When Sc₅Co (C2/m) (+0.5% (001) biaxial strain) is calculated with DFT-PBEsol, the volume is 20.7 Å^3/atom.